DFT results

## tetragonal Au₂InSc₃ in P4/mmm
r2SCAN results
width of the hyperbolic region: 0.00 eV
⟨ε2^inter⟩ (800–2500 nm): 24

## hexagonal CoSbSc in P6̄2m
r2SCAN results
normalized volume derivative of the magnetic moment, (V/M)(dM/dV): 1.76
hydrostatic bulk modulus: 103 GPa

## orthorhombic Ba₂BiSbSn in Pmmn
r2SCAN+rVV10 results
number of electrons in occupied 5p states per Sb atom: 4.2
normalized first moment of the occupied Sb 5p projected density of states about EF: -1.99 eV

## trigonal Pt₂RhSr₆ in P3̄1m
r2SCAN results
σ_abs/V for a small spherical nanoparticle in water at λ = 400–700 nm: 32 μm²/μm³
σ_abs/V for a small spherical nanoparticle in water at λ = 700–1350 nm: 9.4 μm²/μm³

## Ca3Cu2Ga4 in C2/m
r2SCAN results
reflectance at a wavelength of 450 nm: 55 %
reflectance at a wavelength of 550 nm: 67 %
reflectance at a wavelength of 633 nm: 68 %
reflectance at a wavelength of 650 nm: 68 %

## TlH2AsO4 in Fdd2
r2SCAN results
electron effective mass along c: 0.84 m0
effective mass of electrons along the crystallographic a axis: 1.4 m0
electron effective mass along b: 1.8 m0

## monoclinic C₁₅H₂₀Cl₂NRh in P2₁/m
r2SCAN+rVV10 results
average QTAIM atomic volume of N: 11.8 Å3
average QTAIM atomic volume of H: 6.4 Å3
average QTAIM atomic volume of Rh: 14.5 Å3
average QTAIM atomic volume of C: 9.8 Å3
average QTAIM atomic volume of Cl: 31.9 Å3

## CsCl-type CdSm
r2SCAN results
reflectance at a wavelength of 450 nm: 46 %
reflectance at a wavelength of 550 nm: 50 %
reflectance at a wavelength of 633 nm: 52 %
reflectance at a wavelength of 650 nm: 53 %